Calculated properties

[r2SCAN] In2Sn2Te5 (Cm, no. 8): density of states N(E) averaged over approximately E_F ± 0.2 eV = 0.297 states/eV per atom
[SOGGA11] AlAsGa3N3 (Pm, no. 6): density of states N(E) averaged over approximately E_F ± 0.2 eV = 0.065 states/eV per atom
[HISS] Mo4TaW3 (Pmmm, no. 47), at the lattice parameters of TaV3Mo4 (remark: doubtful): density of states N(E) averaged over approximately E_F ± 0.2 eV = 0.389 states/eV per atom
[HSE06+D3(BJ)] NbS4W (Amm2, no. 38) (remark: doubtful): density of states N(E) averaged over approximately E_F ± 0.2 eV = 0.317 states/eV per atom, polycrystalline shear modulus in the Voigt-Reuss-Hill approximation = 54.54 GPa, Young's modulus E in the Hill approximation = 131.5 GPa, stiffness matrix element C11 = 255.3 GPa, stiffness matrix element C12 = 67.45 GPa, stiffness matrix element C13 = 11.91 GPa
[SCAN] HgPb2S4Sn (Pmm2, no. 25): density of states N(E) averaged over approximately E_F ± 0.2 eV = 0.111 states/eV per atom
[HSE06] Ba3La (Pmm2): density of states N(E) averaged over approximately E_F ± 0.2 eV = 1.392 states/eV per atom
[LDA] Hf2V2C3N (Pmmm): density of states N(E) averaged over approximately E_F ± 0.2 eV = 0.391 states/eV per atom
[LDA] NbRuZn (P63/mmc, no. 194): density of states N(E) averaged over approximately E_F ± 0.2 eV = 1.242 states/eV per atom
[OFR2] MgPtTiZn (F-43m, no. 216): density of states N(E) averaged over approximately E_F ± 0.2 eV = 0.486 states/eV per atom, average v_F = 3.027 10⁵ m/s
[r2SCAN+SOC] Al4Sb3As (R-3m), at 1.5 GPa: density of states N(E) averaged over approximately E_F ± 0.2 eV = 0.394 states/eV per atom
[vdW-DF2] PtCu3 (Pm-3m): density of states N(E) averaged over approximately E_F ± 0.2 eV = 0.418 states/eV per atom, average v_F = 6.325 10⁵ m/s
[PBEsol] CHf4N3 (Pmmm, no. 47): density of states N(E) averaged over approximately E_F ± 0.2 eV = 0.285 states/eV per atom, polycrystalline shear modulus in the Voigt-Reuss-Hill approximation = 185.0 GPa, Young's modulus E in the Hill approximation = 455.6 GPa, Hill-averaged Poisson ratio = 0.231, v_L (polycrystal) = 6.190 km/s, polycrystalline shear wave velocity = 3.661 km/s
[LDA] SSc2Te (R3m, no. 160): density of states N(E) averaged over approximately E_F ± 0.2 eV = 0.206 states/eV per atom, average v_F = 3.040 10⁵ m/s
[HSE06] InNSc2Y (P4/mmm, no. 123), -0.75% [110] uniaxial strain: density of states N(E) averaged over approximately E_F ± 0.2 eV = 0.400 states/eV per atom, E(ε) − E(0) = 0.764 meV per atom, applied uniaxial stress (σ > 0 for tension) = -1.742 GPa
[r2SCAN] Ni3Ti (Pm-3m, no. 221), at the lattice parameters of TiRh3: density of states N(E) averaged over approximately E_F ± 0.2 eV = 0.635 states/eV per atom, average v_F = 1.513 10⁵ m/s, largest on-site spin moment = 0.000 μ_B
[BLYP] AgCu3Nb6 (Amm2, no. 38), -1.5% (010) biaxial strain: density of states N(E) averaged over approximately E_F ± 0.2 eV = 0.598 states/eV per atom